Calculated properties

crystal; space group; method; computed minimum direct band gap [eV]
Cs2In2(Te4O10)(TeO3)2; P-1; rev-vdW-DF2; 2.98